We ran HSE06 on the nitrogen-yttrium pair (N$_{O}$–Y$_{Zr}$) in monoclinic ZrO$_{2}$ (charge +1, spin 1/2, on the O site with 3 Zr at a mean 2.09 Å, about C1 symmetry, nucleus: Zr with 6 O at 2.07 to 2.28 Å and 1 N at 2.28 Å, 2.28 Å from the atom with the most spin) (remark: the isotropic part is numerically unsure by about 3 MHz; the isotropic part lacks core polarization) and found that its A(⁹¹Zr) principal value (smallest in magnitude) is 9.09 MHz, its intermediate-magnitude principal value of the ⁹¹Zr hyperfine tensor is 9.49 MHz and its ⁹¹Zr principal hyperfine coupling constant of largest magnitude is 11.3 MHz. When an Ir atom inserted into amorphous Al$_{2}$SiO$_{5}$ (ensemble mean over amorphous models, lowest-energy site in each) is calculated with PBEsol on r2SCAN geometries (remark: not checked against measurements; a learned potential made the glass), the (+3/+1) CTL above the VBM is 0.62 eV, the (+1/0) CTL above the VBM is 2.06 eV and the (0/-1) CTL above the VBM is 2.30 eV. When inward transport of atomic nitrogen at the NiAl (100) facet terminated by aluminum (nitrogen coverage 1.5 nm⁻², from the most favorable site on the surface to the most favorable one at most 2.15 Å beneath it) is calculated with rev-vdW-DF2 + harmonic transition-state theory (remark: not checked against measurements), the log10 k (k in s⁻¹) at 200 °C is -10.4, the log10 k (k in s⁻¹) at 300 °C is -6.4 and the log10 k (k in s⁻¹) at 400 °C is -3.5. We ran transition-state theory with Eckart tunneling on r2SCAN-D4//ωB97X-D3(BJ) on the gas-phase formation of CrO$_{2}$(OOH)Cl and HCl from CrO$_{2}$Cl$_{2}$ and H$_{2}$O$_{2}$ by protonolysis (remark: the same calculation in ωB97M-V missed its lab check on rates) and found that its log10 of the high-pressure-limit rate constant (cm³ molecule⁻¹ s⁻¹) at 100 °C is -22.0, its log10 of the high-pressure-limit rate constant (cm³ molecule⁻¹ s⁻¹) at 200 °C is -20.5, its log10 of the high-pressure-limit rate constant (cm³ molecule⁻¹ s⁻¹) at 300 °C is -19.4 and its log10 of the high-pressure-limit rate constant (cm³ molecule⁻¹ s⁻¹) at 400 °C is -18.7.